BaN6 (barium azide) (P21/m) was studied in DD-PBE0, where its calculated widest gap near the Fermi level equals 6.635 eV and its calculated gap between filled and empty levels equals 6.635 eV.
Niobium at the zirconium position (Nb_{Zr}) in ZrSe2Br2 (C2/m) (1 in 10) was studied in r²SCAN+rVV10, where its calculated widest gap near the Fermi level equals 0.975 eV and its calculated gap between filled and empty levels equals 0.975 eV.
A neutral vacant arsenic site (Va_{As}) (next to 3 Al and 1 Ga) in Al4GaP3As2 (Cm) (30-atom cell) was studied in r²SCAN50 (remark: doubtful), where its calculated widest gap near the Fermi level equals 2.404 eV.
Within r²SCAN+rVV10, a neutral vacant germanium site (Va_{Ge}) (site 3 of 3) in Sn2Ge3SeTe4 (Cm) (30-atom cell) is found to have a calculated widest gap near the Fermi level of 0.548 eV and a calculated gap between filled and empty levels of 0.000 eV.
Within HSE, Cd5HgS4Te2 (P1) is found to have a calculated widest gap near the Fermi level of 0.864 eV and a calculated gap between filled and empty levels of 0.864 eV.
Cu substituting for Cd in Ag2CdSiSSe3 (Cm) (1 in 4) was studied in GGA-PBEsol, where its calculated widest gap near the Fermi level equals 0.486 eV and its calculated gap between filled and empty levels equals 0.000 eV.
A neutral vacant hydrogen site (Va_{H}) in HPbOI (C2/m) (32-atom cell) was studied in r²SCAN+rVV10, where its calculated widest gap near the Fermi level equals 2.539 eV and its calculated gap between filled and empty levels equals 0.000 eV.
Within SCAN0, antimony at the bismuth position (Sb_{Bi}) in LaTl2BiSe4 (P2/m) (1 in 4) is found to have a calculated widest gap near the Fermi level of 1.634 eV and a calculated gap between filled and empty levels of 1.634 eV.